Simulation summary

an optimally tuned hybrid (PBE-based) run on InGaO2 (space group Ima2) finished: tuned SR EXX fraction = 33.9 %, position variance ⟨r²⟩ − ⟨r⟩² of the tuning Wannier function = 2.86 Å²